First-principles data

Mo2O3 (R-3c, rhombohedral), temperature: 300 by Boltzmann equation in the hybrid HSE06 (remark: without scattering by spins, k-mesh untested) -> average κL at 300 K (HSE06, BTE) 8.42 W/m·K, lattice thermal conductivity along the least conductive direction at 300 K (BTE, HSE06) 4.58 W/m·K, ratio of maximum to minimum directional lattice thermal conductivity at 300 K from the Boltzmann transport equation with HSE06 3.51
rock-salt PbPo by r2SCAN meta-GGA -> elastic shear modulus 24 GPa, Young's modulus E 60 GPa
Al2CTe (I-42d) by G0W0 with the Wannier-Mott model (from r2SCAN) -> lowest direct excitonic transition energy from G₀W₀ and the Bethe–Salpeter equation 1.68 eV
Sr3CrSe5 (P63/mcm) by r2SCAN, from the optical spectrum -> Drude plasma frequency 2.80 eV
Au3HfTe4 (P-43m, cubic) by r2SCAN meta-GGA -> formation enthalpy -0.39 eV/atom
Al2SiSe (I-42d), (110) surface by r2SCAN+rVV10 -> ionization potential (IP) 5.31 eV
Ag3NbTe4 (P-43m, cubic) by r2SCAN+rVV10 -> calculated VBM–CBM gap 1.18 eV
Sr2Ti6O13 (C2/m, monoclinic) by r2SCAN with the gap of HSE06, with independent particles -> film extinction coefficient at 193 nm 1.28, film RI at 193 nm 2.28, thickness needed to block 193 nm light to OD 3 81 nm
Hf5B6 (Cmmm) by r2SCAN meta-GGA -> density 11.97 g/cm3, energy above the convex hull of competing phases 14 meV/atom, cohesion energy 7.16 eV/atom, density of states at the Fermi level 0.31 per eV per atom
Y2ScN3 (P-3m1) by r2SCAN meta-GGA -> magnetic moment 0.00 Bohr magnetons per atom
Y3RuO7 (C2221) by Boltzmann equation in r2SCAN (remark: without scattering by spins) -> κL anisotropy (max/min) at 300 K from the r²SCAN phonon BTE 1.65, minimum over directions of the r2SCAN lattice thermal conductivity (LTC) at 300 K 1.87 W/m·K, average lattice thermal conductivity at 300 K from the Boltzmann transport equation with r2SCAN 2.29 W/m·K
GaRuO4 (P2_1/c, monoclinic), (11-1) surface plane by r2SCAN meta-GGA -> E_surf 1.01 J m⁻²
LiGe2N3 (Cmc2_1, orthorhombic) by r2SCAN meta-GGA -> density 4.86 g/cm3, energy above the convex hull of competing phases -120 meV/atom, cohesion energy 4.40 eV/atom
Sn5Te6 (C2/m, monoclinic), temperature: 300 by Boltzmann equation in PET-MAD, on a structure that the potential relaxed and DFT didn't (remark: without scattering by electrons; metallic, and in good metals electrons carry most of the heat; the lattice part leaves out scattering by electrons, so may be too high) -> average lattice thermal conductivity at 300 K from the Boltzmann transport equation with a machine-learned potential 1.21 W/m·K, lattice thermal conductivity along the most conductive direction at 300 K from the Boltzmann transport equation with a machine-learned potential 1.56 W/m·K, lowest principal lattice thermal conductivity (LTC) at 300 K from a phonon BTE calculation with a machine learning potential (MLP) 0.98 W/m·K, ratio of κL along the most conductive direction to that along the least conductive at 300 K (Boltzmann transport, ML interatomic potential) 1.59, average isotopically pure lattice thermal conductivity at 300 K (BTE, machine-learning potential) 1.21 W/m·K, κph(300 K) along a from Boltzmann transport with a machine-learned force field 1.29 W/m·K
zinc-blende GaN by the Bethe-Salpeter equation for an X-ray absorption spectrum (on r2SCAN's bands) -> σ_abs at the first N K-edge XAS peak (BSE) 3.11 Mb
Ba4TiNb9O18 (P4/mmm) by r2SCAN meta-GGA -> magnetic moment 0.00 Bohr magnetons per atom
TiGeO4 (Cmmm, orthorhombic), gap: own, wavelength: 589, thickness: 500 by r2SCAN with independent particles and r2SCANh's gap, where absorption reaches 1 per μm (remark: 0.71 eV above the gap) -> absorption onset (α = 1 μm⁻¹) 3.35 eV
SrLa2Mg3Sb2O12 (P1, triclinic) by r2SCANh -> cell volume per atom 12.2 Å3/atom
La3RhSe2 (Immm), spin-orbit: if heavy by r2SCAN with the coupling to phonons -> γ (r2SCAN, with SOC correction if any) 17.61 mJ/(mol K²)
ordered In1.5Al0.5O3 (R3, rhombohedral), carriers: holes by PBEsol, with HSE06's band energies -> percentage of hole resistivity due to acoustic phonon scattering (rounded to the nearest 5%) 10 %, valence-band DOS mass m*_DOS based on HSE06 band energies 10.89 m_0
Sc2SbO (Pmmn) by anisotropic Eliashberg theory in PBEsol (remark: relaxed again into space group P4/nmm) -> superconducting transition temperature from anisotropic Eliashberg theory 0.2 K
CoNiSi4 (R-3m) by r2SCAN, from the Fermi surface -> directionally averaged Drude plasma energy 5.72 eV
Ba3Ru2O7 (I4/mmm) by r2SCAN meta-GGA -> formation enthalpy -2.19 eV/atom
Ag3AsS4 (Pmn2_1, orthorhombic) by r2SCAN meta-GGA -> density 4.84 g/cm3, energy above the convex hull of competing phases -2 meV/atom, cohesion energy 3.06 eV/atom